Sr<sub>4</sub>N<sub>2</sub>IBr [R-3m, #166] | HSE | computed band gap: 2.80 eV
Cu<sub>2</sub>ZnSiTeS<sub>3</sub> [Cm, #8] | HSE | computed band gap: 1.88 eV
CF<sub>4</sub> [C2/c, #15] | evGW0 | computed band gap: 16.24 eV
EuCoGe<sub>3</sub> [I4mm, #107] | r²SCAN | computed band gap: 0.00 eV
Sc<sub>6</sub>Sb<sub>5</sub>Te [C2/m, #12] | r²SCAN | computed band gap: 0.00 eV
GeTe [Pnma] | HSE | computed band gap: 0.54 eV [measured: GeTe (amorphous): optical gap 0.52 eV (298 K, photon energy where absorption coefficient is 100 cm-1)]
tetragonal ZrOS [P4/nmm, #129] | GW (G0W0@r2SCAN) | computed band gap: 1.85 eV
MgSnF<sub>6</sub> [R-3, #148] | HSE | computed band gap: 7.83 eV
LiNi2Ir [Cmmm] | r²SCAN | computed band gap: 0.00 eV
Sr<sub>6</sub>Y<sub>2</sub>Ga<sub>4</sub>O<sub>15</sub> [P2/c, #13] | DD-r2SCANH with spin-orbit coupling | computed band gap: 6.72 eV
Cd<sub>2</sub>ZnSe<sub>2</sub>S [Cmc2<sub>1</sub>, #36] | GW (G0W0@HSE06) | computed band gap: 2.48 eV
wolframite InTaO<sub>4</sub> [P2/c, #13] | DD-r2SCANH with spin-orbit coupling | computed band gap: 6.20 eV